When orthorhombic GaLa4NTe [#63] is calculated with r²SCAN+rVV10, the electron occupation of the 4p subshell per gallium atom is 2.3, the occupied Ga 4p band centre relative to EF is -1.18 eV, the electron occupation of the 2p subshell per nitrogen atom is 3.8, the occupied N 2p band centre relative to EF is -3.24 eV, the electron occupation of the 5s subshell per tellurium atom is 1.6 and the occupied Te 5s band centre relative to EF is -12.24 eV.
When tetragonal Ag2KSbSe4 [#121] is calculated with r²SCAN+rVV10, the electron occupation of the 3p subshell per potassium atom is 6.0, the potassium 3p band centre (filled states only, valence band top at zero) is -14.03 eV, the electron occupation of the 4d subshell per silver atom is 9.8, the silver 4d band centre (filled states only, valence band top at zero) is -3.92 eV, the electron occupation of the 5s subshell per antimony atom is 1.5 and the antimony 5s band centre (filled states only, valence band top at zero) is -11.24 eV.
We ran r²SCAN+rVV10 on rhombohedral GaScRb2I6 [#148] and found that its electron occupation of the 4p subshell per rubidium atom is 6.0, its rubidium 4p band centre (filled states only, valence band top at zero) is -10.58 eV, its electron occupation of the 3d subshell per scandium atom is 1.6, its electron occupation of the 4s subshell per gallium atom is 1.9, its gallium 4s band centre (filled states only, valence band top at zero) is -3.29 eV and its electron occupation of the 4p subshell per gallium atom is 1.2.
We ran r2SCAN on monoclinic Sn2CoFe [#10] and found that its electron occupation of the 3d subshell per iron atom is 6.8, its occupied Fe 3d band centre relative to EF is -2.86 eV, its electron occupation of the 3d subshell per cobalt atom is 8.0, its occupied Co 3d band centre relative to EF is -2.09 eV, its electron occupation of the 5s subshell per tin atom is 1.5 and its occupied Sn 5s band centre relative to EF is -8.02 eV.
When Ca2NiMnO6 [P312] is calculated with r²SCAN+U, the electron occupation of the 3d subshell per nickel atom is 8.0, the nickel 3d band centre (filled states only, valence band top at zero) is -3.72 eV, the electron occupation of the 3d subshell per manganese atom is 4.8, the manganese 3d band centre (filled states only, valence band top at zero) is -3.53 eV, the electron occupation of the 2p subshell per oxygen atom is 5.0 and the oxygen 2p band centre (filled states only, valence band top at zero) is -2.25 eV.
We ran r2SCAN on CoCrTe6 [R-3] and found that its electron occupation of the 3d subshell per cobalt atom is 8.0, its occupied Co 3d band centre relative to EF is -1.96 eV, its electron occupation of the 3d subshell per chromium atom is 4.9, its occupied Cr 3d band centre relative to EF is -2.23 eV, its electron occupation of the 5s subshell per tellurium atom is 1.9 and its occupied Te 5s band centre relative to EF is -11.51 eV.
We ran r2SCAN on tetragonal Al9Ir2Y [#141] and found that its electron occupation of the 4d subshell per yttrium atom is 2.1, its occupied Y 4d band centre relative to EF is -2.51 eV, its electron occupation of the 5d subshell per iridium atom is 8.2, its occupied Ir 5d band centre relative to EF is -3.83 eV, its electron occupation of the 3p subshell per aluminum atom is 2.2 and its occupied Al 3p band centre relative to EF is -4.48 eV.
We ran r²SCAN+rVV10 on monoclinic ThAg2Rb2Se4 [#12] and found that its electron occupation of the 4p subshell per rubidium atom is 6.0, its rubidium 4p band centre (filled states only, valence band top at zero) is -11.12 eV, its electron occupation of the 4d subshell per silver atom is 9.8, its silver 4d band centre (filled states only, valence band top at zero) is -3.77 eV, its electron occupation of the 6d subshell per thorium atom is 2.3 and its electron occupation of the 5f subshell per thorium atom is 0.6.